{"formula": "C at the Σ13 (431)[-111] symmetric tilt grain boundary in fcc Cu", "case": "one solute atom per 0.98 nm²", "xc": "DFT (r2SCAN)", "remark": "only its sign was checked against measurements", "solute-induced change in the work of separation per solute atom in the Rice-Wang model, solute staying where cleavage leaves it (negative = embrittling) [eV]": 0.33, "segregation-induced change in ideal work of fracture per unit area, solute staying at its as-cleaved site [J m⁻²]": 0.05}
{"formula": "grain-boundary S in bcc Mo, S3 (112)[1-10] symmetric tilt boundary", "case": "one solute per 0.73 nm² of boundary area", "xc": "RPBE", "remark": "only its sign in r2SCAN was checked against measurements", "Rice-Wang ΔW_sep per solute, most favorable free-surface site on either side of the fracture (< 0 embrittling) [eV]": -3.49}
{"formula": "N on an interstitial site at the (113) twin boundary in C54-structured TiSi2", "case": "Γ = 1/0.72 atoms/nm², orthorhombic axes labelled so that a < b < c", "xc": "DFT (r2SCAN)", "remark": "not checked against measurements; the fracture surfaces are metastable", "Rice-Wang ΔW_sep per solute, most favorable free-surface site on either side of the fracture (< 0 embrittling) [eV]": -0.45, "ΔW_sep per unit area with the solute on its preferred fracture surface, at the most stable site [J m⁻²]": -0.10, "segregation energy at the free surface for the solute in its preferred site on either fracture surface, zero at an interstitial site in bulk TiSi2 (negative = segregates) [eV]": -2.28}
{"formula": "Mn at the Mo/TiN coincidence phase boundary, (110) plane of Mo against the Ti-terminated (111) plane of TiN", "case": "interfacial solute density of one atom per 0.98 nm², 14:13 surface cells in coincidence at 0.8°, TiN side strained by 0.2% and -2.7%", "xc": "RPBE", "remark": "the same calculation in r2SCAN missed its lab check; an idealized interface, with no sites tried inside the TiN", "ΔW_sep per solute atom (Rice-Wang), solute on the TiN fracture surface, negative for embrittlement [eV]": 0.28}
{"formula": "Ru at the Cu(111)/Ti(0001) coincidence interface", "case": "interfacial solute density of one atom per 0.66 nm², 4:3 surface cells in coincidence at 30°, titanium layer strained by -0.6% and -0.6%", "xc": "DFT (r2SCAN)", "remark": "this method missed its lab check; an idealized interface, with no sites tried inside the Ti; the conductor would break within itself first", "change in ideal work of separation per segregant atom, Rice-Wang thermodynamic model, segregant on the Ti fracture surface (negative if embrittling) [eV]": 0.14, "W_sep(segregated) − W_sep(clean), solute on the Ti free surface [J m⁻²]": 0.03}
{"formula": "interstitial C at the coincidence interface of Al-terminated θ-CuAl2(001) with TiN(001)", "case": "interfacial solute density of one atom per 0.72 nm², 1:4 surface cells in coincidence at 0°, TiN side strained by 0.3% and 0.3%", "xc": "RPBE", "remark": "the same calculation in r2SCAN missed its lab check; an idealized interface, with no sites tried inside the TiN", "ΔW_sep per solute atom (Rice-Wang), solute on the TiN fracture surface, negative for embrittlement [eV]": 0.81}
{"formula": "B at the Σ11 (113)[1-10] symmetric tilt grain boundary in fcc Ir", "case": "one solute atom per 0.86 nm²", "xc": "DFT (r2SCAN)", "remark": "only its sign was checked against measurements", "Rice-Wang ΔW_sep per solute, most favorable free-surface site on either side of the fracture (< 0 embrittling) [eV]": -0.96, "ΔW_sep per unit area with the solute on its preferred fracture surface, at the most stable site [J m⁻²]": -0.18}
{"formula": "C at the Ru(0001)/β-Si3N4(0001) coincidence interface", "case": "interfacial solute density of one atom per 1.58 nm², 25:3 surface cells in coincidence at 30°, Si3N4 side strained by 2.6% and 2.6%", "xc": "DFT (r2SCAN)", "remark": "this method missed its lab check; an idealized interface, with no sites tried inside the Si3N4; includes a transfer of charge that parted faces wouldn't have", "ΔW_sep per solute atom (Rice-Wang), solute on the Si3N4 fracture surface, negative for embrittlement [eV]": 0.96, "change in interfacial work of separation ΔW_sep per area, solute on the Si3N4 side after fracture [J m⁻²]": 0.10}